First-principles data

* In2CoAc6 in No. 71: r2SCAN atomic volume 37 Å³/atom
* WSeS in R3m: PBE crystallographic density Dx 7.19 g/cm³, energy relative to competing phases 8 meV atom⁻¹, cohesive energy (E_coh) 5.38 eV/atom
* Nb2BiCsO7 in No. 38: r2SCAN calculated band gap Eg 3.0 eV
* TiLiB4 in No. 191: r2SCAN incompressibility 145 GPa